Simulation summary

* SrCuScS3 in #63, Sr-site La: hybrid DFT (HSE06) (+1/0) defect level above the top of the valence band 1.85 eV, (+1/0) defect level below the bottom of the conduction band 0.04 eV
* Ca3CrN3 (010) in #63, Ca-terminated, with Ca2N3 beneath, from the bulk band edges: hybrid DFT (HSE06) (remark: The ionisation energy lies outside the usual range, so it may be wrong) VBM depth below vacuum 2.34 eV